Simulation summary

Na3PN2O6 (space group Imm2, no. 44)
functional: DFT (LDA)
remark: doubtful: it includes the strain energy of another functional's geometry
energy of mixing from NaNO2 and NaPO2 in the Imm2 structure: 8.275 meV/atom